Relaxed structures from a DFT study of interstitial O near the interface of amorphous HfO2 on monolayer MoS2

They can include metastable forms and reference structures, such as a clean host or a free molecule. Learned potentials proposed many of the starting structures, and made any amorphous part.

A periodic cell (H8Hf46Mo16O97S32, charge -2), relaxed in r2SCAN+rVV10:
199
Lattice="12.6898 0 0 0 10.9897 0 0 0 19.6023" pbc="T T T"
S 1.189 1.293 1.522
S 4.358 1.298 1.517
S 7.527 1.299 1.51
S 10.708 1.306 1.523
S 2.765 4.032 1.528
S 5.939 4.039 1.506
S 9.122 4.036 1.504
S 12.301 4.032 1.506
S 1.195 6.795 1.496
S 4.346 6.8 1.519
S 7.534 6.797 1.5
S 10.708 6.785 1.478
S 5.942 9.543 1.529
S 2.785 9.553 1.509
S 9.115 9.553 1.531
S 12.305 9.553 1.489
Mo 9.12 5.877 3.046
Mo 12.298 5.877 3.049
Mo 10.723 8.615 3.039
Mo 2.771 0.383 3.084
Mo 5.946 0.383 3.08
Mo 9.113 0.393 3.072
Mo 12.297 0.375 3.076
Mo 1.187 3.122 3.09
Mo 4.362 3.129 3.078
Mo 7.53 3.132 3.064
Mo 10.711 3.141 3.078
Mo 2.774 5.873 3.068
Mo 5.948 5.876 3.056
Mo 1.195 8.624 3.054
Mo 4.36 8.627 3.079
Mo 7.524 8.617 3.071
S 1.177 1.284 4.641
S 4.361 1.298 4.64
S 7.526 1.307 4.636
S 10.699 1.302 4.636
S 2.785 4.049 4.641
S 5.952 4.054 4.621
S 9.115 4.061 4.621
S 12.295 4.07 4.627
S 1.192 6.792 4.617
S 4.368 6.787 4.62
S 7.537 6.786 4.612
S 10.704 6.789 4.596
S 2.769 9.533 4.635
S 5.948 9.536 4.645
S 9.128 9.516 4.589
S 12.302 9.517 4.6
H 9.019 10.141 6.711
H 11.259 7.444 7.074
O 2.488 2.008 7.203
H 9.104 3.443 7.19
O 12.13 2.592 7.333
O 11.987 10.685 7.287
O 12.163 7.524 7.402
O 9.225 10.812 7.369
H 6.369 5.472 7.497
Hf 10.797 1.206 7.563
O 1.641 4.8 7.619
O 6.739 6.368 7.604
O 3.677 6.708 7.589
O 5.392 3.928 7.792
O 9.024 2.835 7.944
O 4.351 9.842 7.868
O 1.957 9.814 8.028
Hf 3.663 4.817 8.248
O 5.208 1.136 8.294
Hf 1.11 2.882 8.342
Hf 3.141 0.549 8.371
O 11.097 4.988 8.414
O 7.596 9.048 8.503
Hf 0.019 9.303 8.46
Hf 0.162 5.853 8.607
Hf 6.645 2.622 8.692
Hf 3.317 8.254 8.702
Hf 6.009 10.267 8.929
O 1.341 7.546 9.074
O 7.553 0.72 9.265
O 1.103 1.17 9.347
Hf 7.251 7.127 9.31
O 10.747 8.894 9.431
Hf 9.137 10.112 9.444
O 10.55 0.738 9.459
O 3.069 3.247 9.519
O 9.156 6.463 9.469
O 7.518 4.439 9.57
O 5.332 8.16 9.624
Hf 9.649 4.425 9.681
O 0.753 4.305 9.991
O 3.688 5.673 10.092
O 3.236 0.221 10.374
O 0.503 9.731 10.398
O 5.998 2.58 10.543
O 12.219 6.595 10.452
O 11.227 3.236 10.607
O 3.085 8.299 10.83
O 8.487 8.601 10.878
O 5.868 10.664 10.861
O 8.673 2.706 10.984
Hf 10.264 7.407 10.993
O 6.544 6.317 11.092
Hf 1.223 0.541 11.241
Hf 0.931 7.94 11.229
O 8.939 0 11.342
Hf 10.41 1.6 11.332
Hf 2.872 4.096 11.362
O 10.314 5.377 11.428
Hf 4.637 6.969 11.396
Hf 7.178 1.155 11.52
Hf 6.841 4.246 11.552
Hf 12.254 4.739 11.685
O 1.551 5.626 11.955
Hf 4.127 10.287 11.962
O 1.883 2.334 12.077
O 4.862 4.493 12.148
O 11.688 8.33 12.154
O 12.12 0.796 12.279
O 5.276 8.659 12.492
O 2.149 10.324 12.559
Hf 8.33 9.386 12.82
O 6.93 2.589 12.986
O 8.214 4.825 12.969
O 9.367 7.478 13.009
O 1.511 7.986 13.095
O 4.706 0.6 13.23
O 3.788 6.664 13.249
O 7.255 0 13.285
O 9.857 1.726 13.276
O 12.458 3.607 13.333
O 2.827 4.114 13.586
O 10.006 9.93 13.609
O 12.243 6.192 13.655
Hf 1.825 6.167 14.026
Hf 1.454 2.648 14.143
Hf 11.106 8.008 14.132
Hf 11.191 0.49 14.234
Hf 8.645 3.16 14.202
O 6.057 6.089 14.159
Hf 4.662 4.628 14.404
Hf 8.111 6.35 14.394
Hf 5.125 7.942 14.401
O 7.291 8.348 14.378
Hf 1.597 9.534 14.44
O 12.267 9.728 14.62
O 1.842 0.593 14.736
Hf 6.061 0.854 14.737
O 3.46 8.993 14.928
O 4.92 2.623 14.996
O 10.054 6.193 15.125
Hf 11.669 4.851 15.204
O 10.349 3.374 15.289
O 1.045 4.584 15.293
O 12.578 1.825 15.372
O 7.788 1.862 15.397
O 1.228 7.584 15.422
O 5.614 9.958 15.446
O 7.867 4.558 15.489
O 3.357 5.819 15.519
O 10.067 8.641 15.873
O 10.257 0.743 15.997
O 2.492 2.663 16.086
O 7.89 6.94 16.431
O 5.303 4.62 16.461
O 5.211 7.686 16.459
O 8.085 10.51 16.526
O 11.964 6.52 16.558
Hf 7.121 8.863 16.594
O 1.633 9.714 16.714
Hf 1.429 0.767 16.78
Hf 3.899 9.519 16.888
O 5.943 1.168 17.013
Hf 4.484 2.597 16.96
Hf 11.425 2.176 17.084
O 12.052 4.098 17.123
Hf 10.076 7.003 17.171
O 3.418 0.554 17.349
Hf 1.438 4.039 17.265
Hf 0.789 7.736 17.316
Hf 8.045 1.456 17.388
Hf 7.292 4.985 17.367
Hf 3.916 6.092 17.43
Hf 10.353 10.128 17.369
O 12.135 0.229 17.558
O 1.696 5.969 17.871
O 3.089 7.979 17.902
O 0.768 2.285 18.046
O 9.678 2.777 17.958
H 9.564 3.764 18.039
O 7.078 3.179 18.093
O 3.435 4.068 18.065
O 9.173 5.412 18.065
O 11.583 8.454 18.053
O 5.72 9.638 18.064
H 5.856 10.612 18.052
O 8.81 8.527 18.167
O 5.794 6.037 18.538
O 9.298 0.299 18.578
H 6.034 6.825 19.037
H 8.736 8.797 19.092

A periodic cell (H8Hf46Mo16O97S32, charge -1, net moment 1 μB), relaxed in r2SCAN+rVV10:
199
Lattice="12.6898 0 0 0 10.9897 0 0 0 19.6023" pbc="T T T"
S 1.135 1.259 1.526
S 4.305 1.263 1.526
S 7.469 1.267 1.527
S 10.648 1.267 1.534
S 2.711 3.997 1.526
S 5.886 4.007 1.511
S 9.064 4.007 1.512
S 12.245 4.002 1.507
S 1.14 6.764 1.498
S 4.293 6.769 1.519
S 7.483 6.769 1.512
S 10.654 6.757 1.488
S 2.73 9.52 1.515
S 5.889 9.513 1.548
S 12.248 9.519 1.5
S 9.057 9.517 1.552
Mo 12.244 0.342 3.082
Mo 2.717 0.35 3.089
Mo 5.889 0.351 3.096
Mo 9.055 0.359 3.09
Mo 1.132 3.089 3.089
Mo 4.307 3.096 3.081
Mo 7.475 3.102 3.073
Mo 10.656 3.111 3.079
Mo 2.719 5.84 3.066
Mo 5.893 5.843 3.06
Mo 9.067 5.846 3.056
Mo 12.245 5.846 3.052
Mo 1.141 8.591 3.06
Mo 4.304 8.594 3.086
Mo 7.468 8.584 3.087
Mo 10.669 8.584 3.055
S 1.125 1.254 4.644
S 4.302 1.268 4.648
S 10.649 1.275 4.641
S 2.729 4.018 4.639
S 5.894 4.024 4.625
S 9.063 4.029 4.628
S 12.242 4.038 4.627
S 7.48 6.75 4.622
S 1.141 6.757 4.619
S 4.311 6.75 4.62
S 10.655 6.755 4.608
S 2.714 9.5 4.641
S 9.072 9.482 4.607
S 12.25 9.487 4.61
S 7.469 1.278 4.651
S 5.888 9.502 4.658
H 9.013 10.153 6.708
H 11.294 7.452 7.059
O 2.493 2.008 7.188
H 9.115 3.447 7.182
O 12.143 2.6 7.323
O 12.008 10.696 7.287
O 12.193 7.533 7.403
O 9.243 10.816 7.368
H 6.386 5.476 7.487
Hf 10.812 1.213 7.551
O 1.656 4.81 7.615
O 6.75 6.373 7.602
O 3.691 6.724 7.573
O 5.41 3.94 7.78
O 9.04 2.848 7.943
O 4.369 9.846 7.866
O 1.977 9.817 8.029
Hf 3.682 4.834 8.228
O 5.224 1.145 8.282
Hf 1.125 2.889 8.324
Hf 3.155 0.553 8.355
O 11.133 4.991 8.419
O 7.614 9.06 8.494
Hf 0.04 9.316 8.456
Hf 0.188 5.87 8.6
Hf 6.656 2.633 8.677
Hf 3.341 8.256 8.704
Hf 6.028 10.279 8.915
O 1.368 7.554 9.088
O 7.57 0.735 9.264
O 1.119 1.183 9.338
Hf 7.269 7.142 9.297
O 10.765 8.901 9.428
Hf 9.158 10.12 9.434
O 10.563 0.751 9.453
O 3.093 3.261 9.499
O 9.176 6.467 9.456
O 7.537 4.439 9.564
O 5.351 8.158 9.622
Hf 9.667 4.433 9.668
O 0.8 4.314 10.007
O 3.692 5.701 10.07
O 3.245 0.226 10.361
O 12.232 6.605 10.447
O 0.519 9.74 10.397
O 6.013 2.593 10.535
O 11.251 3.246 10.601
O 3.117 8.318 10.849
O 5.874 10.678 10.846
O 8.504 8.608 10.868
O 8.689 2.718 10.999
Hf 10.277 7.414 10.978
O 6.579 6.323 11.083
Hf 1.237 0.551 11.229
Hf 0.951 7.948 11.227
O 8.958 0.007 11.338
Hf 10.427 1.611 11.321
Hf 2.849 4.119 11.324
O 10.326 5.385 11.423
Hf 4.668 6.952 11.393
Hf 7.194 1.159 11.497
Hf 6.853 4.254 11.534
Hf 12.266 4.757 11.67
O 1.561 5.671 11.943
Hf 4.127 10.26 11.922
O 1.883 2.355 12.068
O 4.872 4.553 12.125
O 11.7 8.336 12.155
O 12.133 0.803 12.275
O 5.336 8.661 12.472
O 2.16 10.341 12.555
Hf 8.34 9.397 12.802
O 6.922 2.581 12.992
O 8.228 4.821 12.966
O 9.375 7.482 13.003
O 1.529 8.011 13.096
O 4.676 0.576 13.217
O 7.253 0.006 13.265
O 9.877 1.732 13.274
O 12.461 3.636 13.336
O 3.814 6.701 13.266
O 2.829 4.149 13.563
O 10.016 9.93 13.608
O 12.261 6.217 13.652
Hf 1.844 6.187 14.016
Hf 1.467 2.67 14.124
Hf 11.125 8.014 14.116
Hf 11.209 0.485 14.215
Hf 8.66 3.159 14.181
O 6.083 6.124 14.151
Hf 4.668 4.675 14.375
Hf 8.13 6.348 14.377
Hf 5.166 7.986 14.38
O 7.338 8.372 14.41
Hf 1.631 9.553 14.438
O 12.287 9.723 14.636
O 1.857 0.616 14.734
Hf 6.027 0.915 14.668
O 4.891 2.674 14.946
O 3.527 9.077 14.924
O 10.065 6.197 15.121
Hf 11.685 4.857 15.174
O 10.354 3.372 15.296
O 1.057 4.605 15.288
O 7.823 1.814 15.369
O 12.585 1.83 15.351
O 1.314 7.61 15.42
O 7.877 4.546 15.486
O 3.373 5.831 15.521
O 5.725 10.016 15.477
O 10.054 8.661 15.882
O 10.279 0.706 15.991
O 2.485 2.685 16.078
O 7.908 6.933 16.435
O 5.27 7.727 16.442
O 5.323 4.638 16.453
O 12.002 6.564 16.498
Hf 7.141 8.828 16.611
O 1.659 9.744 16.714
Hf 1.449 0.79 16.773
O 8.13 10.531 16.843
Hf 4.456 2.641 16.922
Hf 3.942 9.562 16.889
O 5.938 1.258 16.953
Hf 11.437 2.199 17.043
O 12.043 4.132 17.108
Hf 10.112 6.976 17.16
O 3.436 0.585 17.341
Hf 1.433 4.072 17.259
Hf 0.842 7.759 17.3
Hf 10.43 10.084 17.34
Hf 7.981 1.571 17.353
Hf 7.304 5.023 17.36
Hf 3.93 6.102 17.428
O 12.126 0.25 17.587
O 1.714 5.993 17.877
O 3.121 8.002 17.863
O 0.758 2.31 18.017
O 9.691 2.734 17.987
O 9.208 5.393 18.043
O 11.635 8.472 18.022
O 7.098 3.235 18.134
H 9.584 3.722 18.1
O 3.433 4.095 18.051
O 5.743 9.544 18.112
O 8.891 8.479 18.184
H 5.951 10.458 18.355
O 5.805 6.069 18.523
O 9.189 0.254 18.572
H 6.02 6.828 19.076
H 8.799 8.669 19.128

A periodic cell (H8Hf46Mo16O97S32, net moment 2 μB), relaxed in r2SCAN+rVV10:
199
Lattice="12.6898 0 0 0 10.9897 0 0 0 19.6023" pbc="T T T"
S 1.101 1.256 1.529
S 4.269 1.261 1.529
S 7.439 1.264 1.53
S 10.614 1.266 1.541
S 2.675 3.994 1.527
S 5.849 4.005 1.514
S 9.03 4.007 1.517
S 12.209 3.999 1.508
S 1.105 6.761 1.494
S 4.26 6.765 1.517
S 7.447 6.766 1.511
S 10.618 6.756 1.488
S 2.696 9.519 1.514
S 12.211 9.52 1.499
S 5.853 9.514 1.555
S 9.018 9.515 1.552
Mo 12.21 5.844 3.049
Mo 2.683 0.348 3.091
Mo 12.21 0.34 3.085
Mo 5.854 0.352 3.098
Mo 9.021 0.356 3.093
Mo 1.097 3.088 3.09
Mo 4.27 3.093 3.082
Mo 7.44 3.1 3.075
Mo 10.621 3.111 3.082
Mo 2.684 5.838 3.063
Mo 5.858 5.842 3.06
Mo 9.031 5.846 3.058
Mo 1.105 8.588 3.055
Mo 4.267 8.59 3.085
Mo 7.433 8.581 3.089
Mo 10.633 8.582 3.054
S 1.091 1.254 4.647
S 10.615 1.274 4.644
S 2.692 4.018 4.638
S 5.858 4.022 4.626
S 9.027 4.029 4.631
S 12.208 4.04 4.627
S 4.274 6.748 4.62
S 7.444 6.748 4.622
S 1.106 6.755 4.614
S 10.621 6.754 4.606
S 2.677 9.494 4.639
S 9.038 9.478 4.608
S 12.216 9.483 4.606
S 4.267 1.266 4.65
S 7.435 1.278 4.653
S 5.853 9.5 4.658
H 9.031 10.136 6.695
H 11.297 7.487 6.982
O 2.511 2.074 7.201
H 9.074 3.44 7.159
O 12.103 2.615 7.318
O 11.974 10.719 7.257
O 12.18 7.569 7.365
O 9.225 10.802 7.366
Hf 10.773 1.228 7.543
H 6.359 5.469 7.461
O 1.651 4.827 7.604
O 6.763 6.348 7.582
O 3.688 6.696 7.642
O 5.396 3.938 7.802
O 4.361 9.876 7.824
O 9.003 2.843 7.924
O 1.958 9.866 7.987
Hf 3.16 0.6 8.334
O 5.238 1.154 8.265
Hf 1.079 2.913 8.317
Hf 3.659 4.796 8.271
O 11.092 5.027 8.363
Hf 0.02 9.346 8.41
O 7.631 9.025 8.491
Hf 0.167 5.886 8.568
Hf 3.3 8.307 8.632
Hf 6.666 2.64 8.655
Hf 6.041 10.265 8.856
O 1.34 7.591 9.055
O 7.574 0.715 9.258
O 1.087 1.2 9.319
Hf 7.287 7.096 9.277
O 10.779 8.889 9.426
Hf 9.17 10.095 9.419
O 10.544 0.753 9.451
O 9.191 6.473 9.451
O 3.05 3.248 9.558
O 7.556 4.445 9.565
Hf 9.687 4.436 9.635
O 5.364 8.163 9.566
O 0.666 4.323 9.895
O 3.78 5.606 10.153
O 3.219 0.257 10.343
O 0.492 9.781 10.367
O 6.036 2.58 10.522
O 12.266 6.609 10.462
O 11.219 3.223 10.6
O 3.108 8.366 10.751
O 5.847 10.641 10.787
O 8.517 8.579 10.871
O 8.66 2.692 11.011
Hf 10.299 7.398 10.974
O 6.561 6.281 11.089
Hf 1.22 0.584 11.202
Hf 0.932 8.016 11.187
Hf 10.403 1.597 11.334
Hf 4.686 7.059 11.266
O 8.965 10.965 11.331
Hf 7.192 1.112 11.431
Hf 3.03 4.051 11.425
O 10.345 5.378 11.397
Hf 6.918 4.21 11.551
Hf 12.296 4.726 11.632
Hf 4.104 10.281 11.884
O 1.603 5.49 11.955
O 1.888 2.354 12.09
O 11.707 8.351 12.163
O 12.124 0.808 12.289
O 4.969 4.281 12.261
O 5.279 8.67 12.491
O 2.136 10.325 12.512
Hf 8.361 9.355 12.784
O 6.961 2.484 13.037
O 8.276 4.739 13.018
O 9.383 7.456 13.014
O 1.594 7.97 13.036
O 4.637 0.69 13.091
O 3.833 6.6 13.088
O 7.213 10.921 13.181
O 9.853 1.697 13.307
O 12.451 3.63 13.354
O 12.29 6.216 13.613
O 10.021 9.91 13.621
O 2.894 4.084 13.663
Hf 1.892 6.151 13.964
Hf 1.46 2.652 14.126
O 6.112 6.014 14.145
Hf 11.154 7.992 14.128
Hf 11.213 0.458 14.217
Hf 8.643 3.091 14.281
Hf 5.074 7.785 14.317
Hf 4.743 4.536 14.416
Hf 8.141 6.328 14.365
O 7.257 8.366 14.375
Hf 1.679 9.534 14.4
Hf 6.033 0.949 14.476
O 12.324 9.692 14.64
O 1.872 0.61 14.714
O 3.633 9.159 14.849
O 4.935 2.582 15.124
Hf 11.703 4.849 15.116
O 10.065 6.165 15.118
O 10.362 3.349 15.324
O 1.09 4.641 15.288
O 12.596 1.818 15.353
O 3.556 5.969 15.421
O 1.437 7.613 15.37
O 7.697 1.824 15.539
O 7.872 4.547 15.523
O 5.792 10.353 15.676
O 10.019 8.664 15.879
O 10.278 0.705 16.005
O 2.445 2.683 16.107
O 12.039 6.651 16.35
O 7.91 6.955 16.413
O 5.326 7.841 16.351
O 5.343 4.606 16.542
Hf 7.169 8.889 16.552
Hf 1.452 0.795 16.748
O 1.738 9.757 16.676
Hf 4.015 9.597 16.845
Hf 11.447 2.207 17.036
O 8.142 10.569 16.994
Hf 4.385 2.614 17.074
O 12.026 4.177 17.082
Hf 10.156 6.981 17.134
Hf 0.895 7.79 17.235
O 3.51 0.626 17.315
Hf 1.391 4.085 17.258
Hf 7.312 5.139 17.348
Hf 3.931 6.119 17.408
Hf 10.475 10.072 17.355
O 12.182 0.228 17.531
Hf 8.076 1.571 17.51
O 6.014 1.612 17.823
O 1.736 6.021 17.811
O 3.179 8.012 17.803
O 0.723 2.317 18.008
O 9.746 2.771 18.043
O 9.216 5.414 18.029
O 11.685 8.455 17.981
H 9.621 3.762 18.121
O 3.393 4.12 18.051
O 5.789 9.445 18.137
O 8.958 8.471 18.172
O 7.277 3.329 18.276
O 5.794 6.201 18.479
O 9.355 0.272 18.646
H 6.027 10.272 18.579
H 5.963 7.013 18.974
H 8.832 8.598 19.123

A periodic cell (H8Hf46Mo16O97S32, charge -1, net moment 1 μB), relaxed in r2SCAN+rVV10:
199
Lattice="12.6898 0 0 0 10.9897 0 0 0 19.6023" pbc="T T T"
O 0.305 4.372 0.043
S 1.583 1.485 1.535
S 7.864 1.472 1.5
S 11.086 1.481 1.5
S 0.086 4.244 1.532
S 6.298 4.229 1.54
S 9.499 4.191 1.496
S 11.1 6.939 1.466
S 1.6 6.97 1.533
S 7.882 6.958 1.505
S 0.017 9.724 1.473
S 3.177 9.74 1.544
S 9.502 9.724 1.474
S 4.718 1.494 1.566
S 3.174 4.233 1.595
S 4.718 6.998 1.597
S 6.305 9.731 1.556
Mo 9.461 0.545 3.036
Mo 11.172 3.358 3.041
Mo 9.496 6.044 3.029
Mo 11.106 8.791 3.003
Mo 12.666 0.55 3.057
Mo 3.143 0.568 3.117
Mo 6.312 0.565 3.106
Mo 1.575 3.314 3.13
Mo 4.751 3.318 3.138
Mo 7.889 3.296 3.061
Mo 0.002 6.041 3.072
Mo 3.158 6.065 3.14
Mo 6.326 6.058 3.103
Mo 1.58 8.809 3.071
Mo 4.741 8.819 3.13
Mo 7.916 8.795 3.055
S 1.516 1.447 4.644
S 7.916 1.481 4.625
S 11.042 1.486 4.591
S 9.521 4.217 4.592
S 7.942 6.971 4.619
S 11.06 6.968 4.567
S 9.528 9.688 4.556
S 12.662 9.698 4.587
S 4.733 1.475 4.685
S 3.166 4.234 4.71
S 6.361 4.231 4.665
S 12.684 4.252 4.683
S 1.555 6.989 4.66
S 4.758 6.982 4.686
S 3.134 9.721 4.667
S 6.356 9.717 4.665
H 8.971 10.097 6.681
H 11.234 7.455 6.941
H 8.941 3.415 7.161
O 2.436 2.066 7.276
O 11.821 10.659 7.275
O 11.987 2.582 7.387
H 6.231 5.436 7.412
O 12.082 7.524 7.398
O 9.066 10.781 7.353
Hf 10.649 1.195 7.531
O 6.648 6.304 7.549
O 1.516 4.768 7.645
O 3.574 6.616 7.641
O 5.256 3.87 7.799
O 4.231 9.795 7.838
O 8.867 2.818 7.927
O 1.831 9.785 7.982
Hf 3.028 0.521 8.345
O 5.095 1.086 8.28
Hf 3.519 4.721 8.279
Hf 0.965 2.859 8.382
O 10.941 4.989 8.372
Hf 12.587 9.3 8.431
O 7.491 8.965 8.491
Hf 0.024 5.826 8.59
Hf 3.178 8.218 8.645
Hf 6.52 2.588 8.665
Hf 5.906 10.202 8.859
O 1.223 7.515 9.085
O 7.423 0.666 9.255
O 0.963 1.109 9.325
Hf 7.126 7.028 9.271
O 10.382 0.725 9.432
O 9.039 6.43 9.442
O 10.631 8.853 9.432
Hf 9.021 10.058 9.411
O 2.903 3.203 9.617
O 7.395 4.41 9.572
Hf 9.53 4.398 9.632
O 5.223 8.082 9.579
O 0.512 4.261 9.935
O 3.62 5.558 10.166
O 3.094 0.188 10.345
O 0.369 9.71 10.385
O 5.873 2.533 10.528
O 12.114 6.549 10.466
O 11.045 3.193 10.609
O 2.984 8.304 10.774
O 5.717 10.559 10.795
O 8.359 8.536 10.864
O 8.477 2.648 11.011
Hf 10.135 7.357 10.961
O 6.416 6.219 11.107
Hf 1.09 0.536 11.226
Hf 0.801 7.939 11.201
Hf 10.232 1.559 11.324
Hf 4.538 6.975 11.308
O 8.795 10.927 11.321
Hf 7.024 1.06 11.442
O 10.179 5.343 11.401
Hf 2.85 4.007 11.468
Hf 6.76 4.157 11.569
Hf 12.121 4.679 11.665
Hf 3.96 10.184 11.876
O 1.423 5.444 11.99
O 1.709 2.314 12.133
O 11.961 0.756 12.209
O 11.563 8.264 12.15
O 4.795 4.229 12.294
O 5.15 8.594 12.515
O 1.998 10.253 12.513
Hf 8.171 9.293 12.78
O 6.776 2.437 13.046
O 8.124 4.676 13.036
O 9.202 7.392 13.003
O 4.47 0.628 13.056
O 3.667 6.537 13.118
O 1.444 7.894 13.055
O 7.06 10.885 13.204
O 9.722 1.69 13.299
O 12.248 3.596 13.404
O 9.869 9.826 13.534
O 2.697 4.048 13.726
O 12.126 6.162 13.671
Hf 1.701 6.077 14.023
Hf 10.981 7.945 14.086
Hf 11.09 0.36 14.158
Hf 1.251 2.616 14.208
O 5.952 5.947 14.177
Hf 8.46 3.021 14.292
Hf 7.982 6.289 14.402
Hf 4.919 7.719 14.358
O 7.104 8.316 14.407
Hf 1.531 9.467 14.405
Hf 5.816 0.895 14.473
Hf 4.567 4.47 14.454
O 12.178 9.597 14.561
O 1.656 0.56 14.695
O 3.484 9.107 14.856
O 4.673 2.499 15.145
O 9.923 6.168 15.145
Hf 11.505 4.781 15.193
O 12.353 1.742 15.348
O 10.111 3.27 15.447
O 0.868 4.582 15.404
O 3.413 5.915 15.449
O 1.279 7.555 15.392
O 7.725 4.529 15.513
O 7.436 1.803 15.551
O 5.627 10.324 15.698
O 10.074 0.536 15.816
O 9.834 8.711 15.889
O 2.136 2.613 16.199
O 11.907 6.571 16.422
O 5.18 7.81 16.376
O 7.771 6.919 16.475
O 5.198 4.506 16.592
Hf 7.01 8.886 16.601
Hf 1.187 0.72 16.739
O 1.567 9.682 16.658
Hf 3.833 9.539 16.869
Hf 11.127 2.076 17.041
Hf 4.125 2.484 17.116
Hf 10.086 7.112 17.123
O 11.71 4.078 17.159
O 7.985 10.536 17.166
O 3.256 0.539 17.329
Hf 7.12 5.067 17.334
Hf 0.74 7.759 17.258
O 11.973 0.081 17.378
Hf 3.717 6.018 17.443
Hf 10.158 10.184 17.379
Hf 7.653 1.553 17.522
Hf 1.078 4 17.469
O 1.582 5.984 17.787
O 3.013 7.952 17.83
O 5.708 1.602 17.925
O 0.389 2.152 18.02
O 11.495 8.463 17.961
O 7.769 3.438 18.138
O 3.169 4.035 18.077
O 9.66 1.258 18.206
O 9.079 5.667 18.237
O 8.824 8.505 18.247
O 5.586 9.419 18.167
O 5.593 6.087 18.509
H 5.795 10.26 18.599
H 9.456 4.896 18.68
H 5.748 6.87 19.052
H 8.679 8.306 19.179
